Computed values

| compound | space group | system | theory | remark | result |
|---|---|---|---|---|---|
| orthorhombic C1 P1 Ru2 Y1(100) surface | Cmcm | 5.6 Å film | HSE03 | - | density of states within about 0.2 eV of the Fermi level 0.552 states/eV per atom |
| monoclinic Cu2 Ni1 Sn4(010) surface | C2/m | 8.2 Å film | hybrid DFT (HSE06) | doubtful | density of states within about 0.2 eV of the Fermi level 0.397 states/eV per atom |
| tetragonal Ce1 Ru1 Si3(100) surface | I4mm | 8.3 Å film | r²SCAN+SOC | - | density of states within about 0.2 eV of the Fermi level 1.179 states/eV per atom |
| rhombohedral Bi2 Hg1 Sn1(11-20) surface | R-3m | 8.8 Å film | HSE12 | - | density of states within about 0.2 eV of the Fermi level 0.470 states/eV per atom |
| ZrNb4Mn5 | P4/mmm | (101) surface, 9.0 Å film | DFT (r2SCAN) | - | density of states within about 0.2 eV of the Fermi level 0.589 states/eV per atom; spin polarisation near the Fermi level -8.90 %; largest spin moment on one atom 3.874 μB |
| monoclinic In2 Te1(010) surface | C2/m | 10.9 Å film | optB88-vdW | - | density of states within about 0.2 eV of the Fermi level 0.350 states/eV per atom |
| hexagonal Ag1 Au3 Pd3(10-10) surface | P6_3/m | 12.9 Å film | BEEF-vdW | - | density of states within about 0.2 eV of the Fermi level 0.579 states/eV per atom |
| monoclinic Ca2 Sr5(010) surface | C2/m | 8.7 Å film | hybrid DFT (HSE06) | - | density of states within about 0.2 eV of the Fermi level 1.002 states/eV per atom |
| monoclinic Au3 Sb2 Sn2(110) surface | C2/m | 8.1 Å film | hybrid DFT (HSE06) | - | density of states within about 0.2 eV of the Fermi level 0.352 states/eV per atom |
| hexagonal Ge2 Ni3 Pd3 Si1 | P-62m | - | DFT (r2SCAN) | - | density of states within about 0.2 eV of the Fermi level 0.268 states/eV per atom |
| orthorhombic Ge2 La1 Rh1(001) surface | Cmcm | 6.5 Å film | vdW-DF2 | - | density of states within about 0.2 eV of the Fermi level 0.608 states/eV per atom |
| orthorhombic Co5 Ni6 Pd1(010) surface | Cmmm | 15.7 Å film | DFT (r2SCAN) | - | density of states within about 0.2 eV of the Fermi level 0.878 states/eV per atom; largest spin moment on one atom 2.157 μB |
| tetragonal Ir1 Nb2 Pd1(110) surface | P4/mmm | 4.0 Å film | DFT-LDA | doubtful | density of states within about 0.2 eV of the Fermi level 1.262 states/eV per atom |
| Y5NiAu4 | P4/mmm | (110) surface, 7.5 Å film | DFT-LDA | - | density of states within about 0.2 eV of the Fermi level 0.865 states/eV per atom |
| trigonal Hf2 In1 Pd3(10-10) surface | P-3m1 | 12.0 Å film | r²SCAN+rVV10 | - | density of states within about 0.2 eV of the Fermi level 0.603 states/eV per atom |
| Y6AsSb5 | C2/m | (010) surface, 19.3 Å film | DFT (r2SCAN) | - | density of states within about 0.2 eV of the Fermi level 0.175 states/eV per atom |
| Cr1 V1 | - | (010)-oriented film, about 10 Å thick ({110} on the underlying cubic axes) | vdW-DF3-opt2 | - | density of states within about 0.2 eV of the Fermi level 0.971 states/eV per atom |
| tetragonal Cu1 Ge2 Ir1 La1(100) surface | I-4m2 | 4.2 Å film | DFT-LDA | - | density of states within about 0.2 eV of the Fermi level 0.684 states/eV per atom |
| tetragonal ordered W0.5Mo0.5Pt2(110) surface | P4/mmm | 5.8 Å film | SCAN+rVV10 | - | density of states within about 0.2 eV of the Fermi level 0.881 states/eV per atom |
| monoclinic Ge1 Pt1 Sb1(010) surface | P2_1/c | 12.9 Å film | DFT (PBEsol) | - | density of states within about 0.2 eV of the Fermi level 0.339 states/eV per atom |
| Ni2InSn2 | - | (100) film, about 9 Å thick ({100} on the underlying tetragonal axes), with Si for the outermost Sn | hybrid DFT (HSE06) | - | density of states within about 0.2 eV of the Fermi level 0.364 states/eV per atom |
| tetragonal Ag2 Ba1 Sb2 | P4/nmm | - | MS0 | - | density of states within about 0.2 eV of the Fermi level 0.324 states/eV per atom |
| tetragonal Au1 Cu2 Rh1(110) surface | P4/mmm | 3.9 Å film | TM | - | density of states within about 0.2 eV of the Fermi level 1.408 states/eV per atom |
| cubic Ga1 Ti3(111) surface | Pm-3m | 9.2 Å film | SG4 | - | density of states within about 0.2 eV of the Fermi level 1.517 states/eV per atom |
| tetragonal Hf1 Nb1 Ta1 | I4mm | - | HISS | - | density of states within about 0.2 eV of the Fermi level 1.036 states/eV per atom; mean Fermi velocity 4.571 10⁵ m/s |
| orthorhombic Co1 Nb1 P1(010) surface | Pnma | 3.6 Å film | r²SCAN+rVV10 | - | density of states within about 0.2 eV of the Fermi level 0.651 states/eV per atom |
| tetragonal Ag1 Ga1 La6 | I4/mmm | - | DFT-LDA | - | density of states within about 0.2 eV of the Fermi level 1.179 states/eV per atom |
| tetragonal Fe4 Rh5 Zn1 | P4/mmm | - | HISS | - | density of states within about 0.2 eV of the Fermi level 0.206 states/eV per atom; spin polarisation near the Fermi level -17.17 %; largest spin moment on one atom 3.754 μB |
| tetragonal Ag1 Al1 Mg6(100) surface | I4/mmm | 8.9 Å film | SG4 | doubtful | density of states within about 0.2 eV of the Fermi level 0.372 states/eV per atom |
| hexagonal Ni1 P2 Zr2(10-10) surface | P6_3/mmc | 6.5 Å film | DFT-LDA | doubtful | density of states within about 0.2 eV of the Fermi level 0.468 states/eV per atom |
| cubic Ga1 Sc2 Zn1(110) surface | Fm-3m | 9.3 Å film | N12 | - | density of states within about 0.2 eV of the Fermi level 0.942 states/eV per atom |
| tetragonal Cd1 Zr1(110) surface | P4/nmm | 6.5 Å film | HISS | - | density of states within about 0.2 eV of the Fermi level 0.999 states/eV per atom |